First-principles data

optB88-vdW//rev-vdW-DF2 predicts that the reaction CH2CHO* + O* → CHCHO* + OH* on the Mo(321) surface (remark: the same calculation in rev-vdW-DF2 missed its lab check) has a transition-state energy relative to the separately adsorbed reactants of 1.42 eV.
RPBE//rev-vdW-DF2 gives the reaction RuCl2(CO)3* + B* → RuCl(CO)3* + BCl* on the Ru(0001) surface a transition-state energy relative to the separately adsorbed reactants of 0.81 eV.
rev-vdW-DF2 gives the reaction Al(CH3)3F* + RhF5* → Al(CH3)2F* + Rh(CH3)F5* on Rh(111) (remark: this method missed its lab check; a bond is so stretched that an adsorbate may be little more than its pieces; a pose with a barely broken bond is lower; only an estimate, as no saddle converged; further bonds break past the saddle) a transition-state energy relative to the separately adsorbed reactants of 0.50 eV.
r2SCAN+rVV10//rev-vdW-DF2 gives the reaction Ir(acac)(CO)2* + O* → Ir(acac)(CO)* + CO2* on Ir(211) (acac: acetylacetonate) (remark: the same calculation in rev-vdW-DF2 missed its lab check; only an estimate, as no saddle converged) a transition-state energy relative to the separately adsorbed reactants of 1.99 eV.